{"formula": "wurtzite GaN", "sg": "P63mc", "case": "Li on Ga's site next to Mg on Ga's site, charge -1, spin 1, about Cs symmetry, nucleus: Ga with 4 N at 1.92 to 1.96 Å, 1.92 Å from the atom with the most spin, mean of 2 alike", "xc": "PBEsol on HSE06 geometries", "⁶⁹Ga quadrupolar coupling constant CQ [MHz]": 10.6, "atomic spin population (Voronoi partitioning) [electrons]": -0.001}
{"formula": "β-Ga2O3", "sg": "C2/m", "case": "Be–C defect pair (Be_Ga–C_O), charge 0, spin 1/2, on the Ga site with 4 O at a mean 1.84 Å and the O site with 3 Ga at a mean 1.87 Å, about C1 symmetry, nucleus: Ga with 4 O at 1.83 to 1.87 Å, 4.75 Å from the atom with the most spin", "xc": "r²SCAN on HSE06 geometries", "remark": "this charge is never the stable one", "⁶⁹Ga quadrupolar coupling constant CQ [MHz]": 19.2, "atomic spin population (Voronoi partitioning) [electrons]": 0.003}